DFT results

## Al2Se5 in I4/m
LDA results
static k value: 19.8

## WNi$_{3}$Cd$_{2}$ in P4/mmm, #123
GGA-PBEsol results
lowest zone-center optical phonon frequency (negative if imaginary): 74.07 cm⁻¹